When Ti2WRu6Al3 (space group P-3m1) is calculated with r²SCAN, the unit-cell edge length a is 4.296 Å and the unit cell dimension c is 10.50 Å.